BaNbO3 [Pm-3m] / DFT (PBE) / DOS near EF (about ±0.4 eV): 0.235 states/eV per atom
Si4Ge3C [P-43m], neutral C self-interstitial (C_i), 32-site supercell / r2SCAN meta-GGA / DOS near EF (about ±0.4 eV): 0.189 states/eV per atom